[GW (G₀W₀@PBE)] trigonal GeSi2 (P3m1): computed bandgap = 0.99 eV
[PBE+SOC] SnHf2CGe2 (P3m1): computed bandgap = 0.00 eV
[HSE06@PBE] monoclinic In2GaAl3N6 (Cm): computed bandgap = 2.78 eV
[GW (G₀W₀@PBE)] trigonal ScIn2GaN4 (P3m1), 5 GPa: computed bandgap = 1.55 eV
[rev-vdW-DF2] hexagonal WMo3Se8 (P-6m2), (0001) plane strained biaxially by +1.5%, remaining dimensions unchanged: computed bandgap = 0.80 eV
[LDA] rhombohedral Cs2FCl (R-3m), ε_biax = +1.2% in the (0001) plane: computed bandgap = 4.60 eV
[PBE0@PBE] Ge2COS (Cc): computed bandgap = 3.21 eV
[r²SCAN] orthorhombic Si3GeSn2 (Imm2), ε_biax = +2% in the (001) plane: computed bandgap = 0.00 eV
[rSCAN] HfSnO4 (Cmmm): computed bandgap = 3.02 eV
[GGA-PBE] tetragonal distrontium iridium tetroxide (I4/mmm), 4.5 GPa: computed bandgap = 0.00 eV; vs experimental value: Sr2IrO4 (I41/acd) at ambient pressure: band gap 0.62 eV (approximate value)
[GGA-PBEsol] ScCu2InO4 (P312): computed bandgap = 1.25 eV
[WC] monoclinic Pb3Si3N8 (Pm): computed bandgap = 0.00 eV
[PBE+D3(BJ)] trigonal InScO3 (P3m1): computed bandgap = 1.17 eV
[r²SCAN] MgPbS2 (P4/mmm): computed bandgap = 0.00 eV
[GGA-PBE] cubic SiGe7 (P-43m): computed bandgap = 0.21 eV
[AM05] 6H-silicon carbide (P6_3mc): computed bandgap = 1.89 eV; vs experimental value: band gap 3.0 eV (6H, 300 K)